{"compound": "Li2AcBS4", "space_group": "I-42m, #121", "system": "(100) surface plane, 9.5 Å thick", "method": "DFT-HSE06", "surface energy per unit area [J m⁻²]": 0.70}
{"compound": "Zr2ZnAl", "space_group": "Amm2, #38", "system": "(010) surface plane, 10.1 Å thick", "method": "DFT-PBEsol", "surface energy per unit area [J m⁻²]": 1.83}
{"compound": "beta-Na2ThF6", "system": "(10-10) surface plane, 5.2 Å thick", "method": "OFR2", "remark": "doubtful: it includes the strain energy of another functional's geometry", "surface energy per unit area [J m⁻²]": 0.37}
{"compound": "ordered Hg0.5Zn0.5Te", "space_group": "I-42d, #122", "system": "(110) surface plane, 13.4 Å thick", "method": "SevenNet-0 (machine-learned potential)", "surface energy per unit area [J m⁻²]": 0.14}
{"compound": "UPAs", "space_group": "P4/nmm", "system": "(100) surface, 7.6 Å film", "method": "DFT-r2SCAN", "remark": "doubtful: it includes the strain energy of another functional's geometry", "surface energy per unit area [J m⁻²]": 1.38}
{"compound": "Bi2Te2Se", "space_group": "P21/m", "system": "(010) surface, 4.3 Å film", "method": "DFT-HSE06", "surface energy per unit area [J m⁻²]": 0.12}
{"compound": "Mg4Ag3", "space_group": "I4/mmm, #139", "system": "(100) surface plane, 8.3 Å thick", "method": "DFT-PBEsol", "surface energy per unit area [J m⁻²]": 1.12}
{"compound": "MgScAu2Si2", "space_group": "P-6m2, #187", "system": "(11-20) surface plane, 6.3 Å thick", "method": "TM", "remark": "doubtful: it includes the strain energy of another functional's geometry", "surface energy per unit area [J m⁻²]": 1.53}
{"compound": "SrCu2AsSb", "space_group": "P4/nmm", "system": "(100) surface, 4.4 Å film", "method": "SevenNet-0 (machine-learned potential)", "surface energy per unit area [J m⁻²]": 0.47}
{"compound": "LaCo2Ga5", "space_group": "Immm, #71", "system": "(100) surface plane, 6.0 Å thick", "method": "SevenNet-l3i5 (machine-learned potential)", "surface energy per unit area [J m⁻²]": 1.08}
{"compound": "Pd4NiIn5", "space_group": "P4/mmm, #123", "system": "(101) surface plane, 12.6 Å thick", "method": "HISS", "remark": "doubtful: it includes the strain energy of another functional's geometry", "surface energy per unit area [J m⁻²]": 1.40}
{"compound": "In4SbTe3", "space_group": "I4/mmm", "system": "(100) surface, 12.3 Å film", "method": "PET-OMAD-S (machine-learned potential)", "surface energy per unit area [J m⁻²]": 0.20}
{"compound": "Pb3S2Se", "space_group": "Immm, #71", "system": "(100) surface plane, 8.4 Å thick", "method": "DFT-PBEsol", "surface energy per unit area [J m⁻²]": 0.36}
{"compound": "U2RuC2", "space_group": "I4/mmm, #139", "system": "(001) surface plane, 18.5 Å thick", "method": "DFT (LDA)", "remark": "doubtful", "surface energy per unit area [J m⁻²]": 2.44}
{"compound": "L21 ScNi2Ga", "system": "(110) surface plane, 6.3 Å thick", "method": "DFT-r2SCAN", "surface energy per unit area [J m⁻²]": 1.52}
{"compound": "ordered Ca2NCl0.5I0.5", "space_group": "R-3m, #166", "system": "(11-20) surface plane, 3.7 Å thick", "method": "DFT-r2SCAN", "surface energy per unit area [J m⁻²]": 0.57}
{"compound": "BaMg2Au", "space_group": "R3m, #160", "system": "(11-20) surface plane, 9.6 Å thick", "method": "WC", "remark": "doubtful: it includes the strain energy of another functional's geometry", "surface energy per unit area [J m⁻²]": 0.64}
{"compound": "anti-rutile dititanium nitride", "system": "(001) surface plane, 6.0 Å thick", "method": "PET-OMat-S (machine-learned potential)", "surface energy per unit area [J m⁻²]": 2.54}
{"compound": "Pt8PdCu2", "space_group": "C2/m, #12", "system": "(001) surface plane, 11.8 Å thick", "method": "vdW-DF-cx", "remark": "doubtful: it includes the strain energy of another functional's geometry", "surface energy per unit area [J m⁻²]": 2.51}
{"compound": "Rh2Pd", "space_group": "I4/mmm, #139", "system": "(100) surface plane, 6.7 Å thick", "method": "PET-MAD-S 1.6 (machine-learned potential)", "surface energy per unit area [J m⁻²]": 2.36}
{"compound": "Sr2Pd", "space_group": "I4/mcm", "system": "(100) surface, 11.1 Å film", "method": "PET-MAD-S 1.6 (machine-learned potential)", "surface energy per unit area [J m⁻²]": 0.37}
{"compound": "Ca2PtPd", "space_group": "Fm-3m, #225", "system": "(110) surface plane, 7.3 Å thick", "method": "HSEsol", "remark": "doubtful: it includes the strain energy of another functional's geometry", "surface energy per unit area [J m⁻²]": 0.90}
{"compound": "MgPbSe2", "space_group": "C2/m", "system": "(100) surface, 16.2 Å film", "method": "DFT-HSE06", "surface energy per unit area [J m⁻²]": 0.55}
{"compound": "YAgCuIn", "space_group": "F-43m, #216", "system": "(110) surface plane, 9.5 Å thick", "method": "DFT (LDA)", "remark": "doubtful: it includes the strain energy of another functional's geometry", "surface energy per unit area [J m⁻²]": 1.38}